First-principles data

- HfZrPt4Ni2 (I4/mmm, tetragonal): WC (remark: doubtful: it includes the strain energy of another functional's geometry) energy of mixing from HfPt2Ni and ZrPt2Ni in the P4/mmm structure 0.781 meV/atom